Q: What does PBEsol give for tetragonal ScZn2Ga2 (I4/mmm)?
A: The bulk elastic modulus is 91 GPa.

Q: What does PET-OMat-S (machine-learned potential) give for Sc3Mn2IrSnGe2 (Amm2)?
A: The bulk elastic modulus is 91 GPa.

Task: estimate the PBEsol result for tetragonal La5AgIn4 (P4/mmm).
Answer: bulk elastic modulus 50 GPa

Task: estimate the PBEsol result for stannite-type AZTS.
Answer: bulk elastic modulus 66 GPa

Q: What does HISS give for tetragonal CsCaHCl2 (P4/mmm)?
A: The bulk elastic modulus is 27 GPa.

Task: estimate the r2SCAN+D3(BJ) result for orthorhombic PNF2 (Cmc21).
Answer: bulk elastic modulus 16 GPa

Task: estimate the PBEsol result for monoclinic PbN3Br (P21/m).
Answer: bulk elastic modulus 45 GPa

Task: estimate the PBEsol result for orthorhombic V6Cr4MoIn (Immm).
Answer: bulk elastic modulus 212 GPa